pristine Ir(111), surface Ir atom (bonded to 9 Ir, and to C of the adsorbate; 0.1 Å above the adsorbate-free surface's top heavy atom) beside the adsorbed product of the step NMe2* → NMe* + CH3* (earlier: NMe2 is adsorbed alone), surface coverage 0.98 nm⁻²; r²SCAN+rVV10 (remark: the product may have lower forms); shortest Ir–Ir bond length: 2.68 angstrom; upper end of the Ir–Ir bond-length range: 2.80 angstrom; interatomic distance of the Ir-C bond (substrate to adsorbate): 2.11 angstrom